DFT results

Bi2TeO6 (Ccce) (on the lattice of Bi2SeO6) was studied in evGW@r2SCAN, where its theoretical band gap equals 3.02 eV.
W2Se3Te (P3m1) (-1.5% biaxial strain in the (0001) plane) was studied in optB88-vdW, where its theoretical band gap equals 0.93 eV.
Rb2Ag2SeTe (P-6m2) was studied in DFT-PBEsol (remark: without LO-TO splitting), where its top optical phonon equals 165 cm-1.
TaCa2O3 (C2/m) was studied in TASK (remark: doubtful: a missing or small moment may come from starting with too little spin, or none), where its density of states within about 0.4 eV of the Fermi level equals 0.206 states/eV per atom.
Within DFT (LDA), CuAgCoBr4 (I-4) is found to have a net moment of 0.43 μB/atom.
NiRe2O8 (P-3m1) (+3% biaxial strain in the (0001) plane) was studied in r2SCAN+rVV10 (remark: without LO-TO splitting), where its top optical phonon equals 1027 cm-1.
Ru2MoHf3 (P4/mmm) was studied in DFT-PBEsol, where its volume equals 16.9 Å³/atom.
In2K2SiGe3O12 (P1) was studied in SevenNet-0 (machine-learned potential), where its volume equals 13.7 Å³/atom.